Simulation summary

HSE06 gives nitrogen on the phosphorus site in InAlP₂ (space group P4̄m2) a distance from the N atom to its nearest neighbour, Al (charge 0) of 1.96 Å, a displacement of the N atom from the lattice site (charge 0) of 0.06 Å, a distance from the N atom to its nearest neighbour, Al (charge -1) of 1.93 Å and a displacement of the N atom from the lattice site (charge -1) of 0.16 Å.

ωB97M-V/SMD//B3LYP-D4 gives the breaking of the Si-O bond in a cluster model of SiO₂, Si(OH)F₂-OSiH₃, on reaction with H₃PO₄ in the aqueous phase (associative attack at 1 molar etchant, with 6 more water molecules included explicitly) (remark: this method missed its lab check; in ωB97M-V/SMD it lies below a neighboring minimum, so is no barrier from that side) a Gibbs energy of the second transition state relative to the separated reactants (H transfer, 25 °C) of 53.0 kJ/mol and a Gibbs energy of the third transition state relative to the separated reactants (Si-O breaks, 25 °C) of 55.6 kJ/mol.

r2SCAN+rVV10 with HSE06 band edges predicts that strontium on the arsenic site in As₂Se₃ (space group C2/m) (Wyckoff letter i, multiplicity 4, bonded to 3 Se, mean bond length 2.47 Å) (remark: this method missed its lab check) has a highest stable charge of 0.00 e and a lowest stable charge of -1 e.

r2SCAN+rVV10 predicts that a loss peak (mostly the umbrella of CH3 bonded to Sn) in the infrared difference spectrum (after less before, reacting groups only, field normal to the surface, 20 cm-1 line width) of the step O-SnMe3* + H2O → O-SnMe2(OH)* + CH4 (earlier: SnMe4 binds at O-H and loses Me as CH4) on a-InGaZnO₄ (6.9 OH/nm²) (lateral cell size 1.2 nm²) (remark: not checked against measurements; one small patch, and a learned potential made the glass; the product may have lower forms) has an infrared intensity lost (per cell, as that of one line of the same height) of 1.5 km/mol.

rev-vdW-DF2 gives the band of the rock of CH3 bonded to N (mixed with the Ta-N stretch of N bonded to two C, Ru and Ta; the 4th highest in wavenumber of 4 such; one mode per cell) at the reacting site after the step Ta(NMe2)5 → Ta(NMe2)4* + NMe2* on clean Ru(0001) (lateral cell size 1.0 nm²) (remark: such values missed their lab check in r2SCAN+rVV10; the product may have lower forms) a harmonic wavenumber of 530 cm-1.

B3LYP-D4/C-PCM gives the intermediate in the aqueous cleavage of the Sn-O bond of Sn(CH3)(OH)2-OSn(OH)2CH3 (a cluster model of a tin-oxo resist) by H3PO4 (3 further explicit waters, etchant at 1 mol/L, a path on which the metal first binds the new group; at this point: with the bond whole and a new group other than water on the metal) a Sn-O distance (bond to the leaving group) of 2.148 Å.

TASK predicts that an O monovacancy close to the am-SiO₂/beta-Ga₂O₃(010) heterointerface (0.8 Å into the β-Ga2O3 from interface 1, at a site bonded to 2 Ga + 1 Si) (remark: one site in one model; includes a wider rearrangement of the stack; the same calculation in HSE06 missed its lab check) has an effective correlation energy U (charge +1) of 0.17 eV.

r2SCAN predicts that interstitial Ag near the interface of amorphous Al2O3 on amorphous InGa3Zn2O8 (1.5 Å into the amorphous InGa3Zn2O8 from interface 2, bonded to 4 O at charge +3, bonded to 3 O + 1 Zn at charge +1) (remark: one site in one model; shallow levels aren't counted; includes a wider rearrangement of the stack; the defect moves or rebonds away from this site) has a stable charge with the Fermi level at the VBM of amorphous InGa3Zn2O8 of 3 e and a stable charge with the Fermi level at the CBM of amorphous InGa3Zn2O8 of 1 e.

harmonic transition-state theory on RPBE//rev-vdW-DF2 gives the reaction Rh(MeCp)(chd)* + H* → Rh(chd)* + MeCpH* on Rh(100) (MeCpH: 1-methylcyclopentadiene, chd: 1,3-cyclohexadiene) (remark: the path may rise further; only an estimate, as no saddle converged) a log10 of the backward rate constant in s⁻¹ (300 °C, per site at unit coverages) of 1.4.

PBEsol on rescaled r2SCAN geometries gives a freestanding [110]-oriented nanowire, 0.47 nm in diameter, of Al₃Ti (space group I4/mmm) (D0₂₂ phase, 6 atoms per 1D cell, Al₄Ti₂, 300 K, j ∥ wire axis) (remark: not checked against measurements; partly reconstructed from the ideal cut; another spin state competes) a ballistic conductance (Fermi level shifted by -0.2 eV) of 1.11 G₀, a ballistic conductance (Fermi level shifted by -0.1 eV) of 0.832 G₀, a ballistic conductance (Fermi level shifted by +0.1 eV) of 1.21 G₀ and a ballistic conductance (Fermi level shifted by +0.2 eV) of 1.99 G₀.

r2SCAN+rVV10 predicts that one C atom on free-standing monolayer 1H-MoS₂ with two S vacancies, one in each face and as close as they can be (remark: barely checked against measurements) has a binding energy (at its deepest site, against the free atom, positive if bound) of 8.00 eV.

r2SCAN+rVV10 gives ZrCp(NMe2)3 adsorbed on aminated monoclinic HfO2(001), with 3.8 bridging NH2 and 3.8 bridging OH per nm² (coverage 0.95 per nm², intact) (remark: not checked against measurements; the surface is metastable, as it has a lower form) an adsorption energy (negative if bound) of -1.09 eV.

r2SCAN with semicore states gives an O atom (bonded to 1 Ga and 3 Zn at 1.89 to 2.08 Å) in amorphous Ga-Zn oxide (Ga:Zn = 1:5) (defect-free, quenched sample 5) (remark: such values missed their lab check; a learned potential made the glass) a quadrupole coupling C_Q of ¹⁷O of -3.05 MHz.

rev-vdW-DF2 predicts that the elementary step Al(C₂H₅)₃F* → Al(C₂H₅)₃* + F* at the Al/Ru-terminated (110) surface of RuAl (remark: this method puts whole depositions too far uphill; a bond is so stretched that an adsorbate may be little more than its pieces) has a reaction energy (each species adsorbed separately) of 0.26 eV.

HSE06 on r2SCAN geometries predicts that a Zn atom (bonded to 4 O; 3.68 Å from the defect) at an O vacancy (charge 0; the missing O was bonded to 1 In and 2 Zn; nearest metals Zn at 1.4 Å, Zn at 1.7 Å, In at 1.9 Å, Zn at 3.4 Å and Zn at 3.5 Å) in amorphous indium zinc oxide with an atomic In:Zn ratio of 1:1 (remark: such values missed their lab check; a learned potential made the glass; the sign means little, as η is near 1) has a quadrupole coupling C_Q of ⁶⁷Zn of 21.8 MHz.

r2SCAN on HSE06 geometries gives hafnium on the aluminum site complexed with a missing aluminum atom in alpha-Al₂O₃ (charge -3, spin 1/2, about C1 symmetry, nucleus: Al with 6 O at 1.81 to 2.03 Å, 3.57 Å from the atom with the most spin) (remark: the isotropic part lacks core polarization) an isotropic ²⁷Al hyperfine coupling a of 27.8 MHz and an axial ²⁷Al hyperfine coupling b (A∥ = a + 2b) of 1.11 MHz.

r2SCAN+rVV10 gives the reaction Ga(CH3)3(g) → Ga(CH3)2* + CH3* (dissociative adsorption; Ga(CH3)2 goes to the N atom and CH3 to the Ga atom) at two bonded surface atoms (bare Ga and bare N) on clean (101̄0) face of GaN in which one scandium atom occupies the nearest like surface site sharing no bond with the reaction site (1.32 nm² slab cell) (remark: not checked against measurements) an adsorption energy before reaction (negative if bound) of -2.05 eV and a reaction energy (from the separated reactants to the product) of -2.56 eV.

r2SCAN+rVV10 gives the reaction HCl(g) → Cl* + H* (dissociative adsorption; Cl goes to the In adatom and H to the In rest atom) at an adatom and the nearest rest atom (bare In and bare In) on clean InN(0001)-(2×2) surface with In adatoms (1.30 nm² slab cell) a Bader charge of the reacting Cl atom at the transition state of -0.46 e and a Bader charge of the reacting H atom at the transition state of 0.18 e.

ωB97M-V/SMD//B3LYP-D4 with 12 explicit outer waters and a learned potential's vibrations predicts that the aqueous conversion of [Cu(C2H3O2)3]²⁻ (T-shaped, singlet, ligand bound by 3 carboxyl O) to [Cu(C2H3O2)3(H2O)]²⁻ (tetrahedral, singlet, ligand bound by 3 carboxyl O) (balanced by liquid water; ligand, in any protonation state: acetate) (remark: not checked against measurements; unsure by about 10 kJ/mol) has a standard Gibbs energy change at 25 °C of 39.0 kJ/mol.

r2SCAN on r2SCAN+rVV10 geometries gives a surface Mo atom (bonded to 10 Mo, and to Zn and C of the adsorbate; 0.1 Å above the adsorbate-free surface's top heavy atom) beside intact adsorbed ZnMe2 on clean Mo(110) (adsorbed at a surface density of 0.89 × 10¹⁴ per cm²) (remark: at best metastable, as a reacted form is lower) a Bader charge of Mo (ground state) of 0.12 e and a Bader charge of Mo (with the core hole, counting its charge) of -0.33 e.

r2SCAN predicts that the substitutional Ti-Ti pair on Co sites in Co (space group Fm3̄m) (supercell of 108 sites, pair 4.29 Å apart on sites 4.30 Å apart with 2 host neighbours in common, moments aligned parallel) has a change in the relaxation volume on pairing of 0.1 Å³, a largest displacement of a host atom of 0.07 Å, a Bader charge of Ti of 1.32 e, a shortest Ti-Co distance of 2.52 Å and a displacement of Ti off the lattice site of 0.01 Å.

r2SCAN predicts that Si replacing C near the interface between nitrided SiO₂ and the 4H-SiC(112̄0) substrate (distance to interface 2: 5.3 Å, within 4H-SiC, site coordination: 4 Si) (remark: one site in one model; the same calculation in HSE06 missed its lab check) has an effective correlation energy U (charge +1) of 0.40 eV.

PBEsol on r2SCAN geometries gives one impact of a neutral 25 eV Ar atom on bare Si(100)-p(2×2) surface with asymmetric dimers (impact along the surface normal, target point offset 0.1 Å from the highest Si, lateral distances 0.10 Å to top Si and 1.82 Å to subsurface Si (1.4 Å deep), substrate temperature 0 K) (remark: not checked against measurements; not converged with the k-mesh; one trajectory, not a mean) a lasting energy change (of the relaxed slab and whatever left it, at rest, over the untouched slab and the free projectile) of 2.67 eV.

rev-vdW-DF2 gives the reaction NH3* + O* → NH2* + OH* on Al-terminated D023-ZrAl3(110) (remark: this method missed its lab check; the barrier may be too low, as DFT didn't follow the whole path) an activation barrier from the separately adsorbed reactants of 0.75 eV.